Interstitial H in LiBe2InTe4 [I-4] was studied in the study of a defect (r²SCAN+rVV10, against HSE06's band edges), where its defect formation energy at mid-gap under the most favorable growth conditions equals 2.04 eV.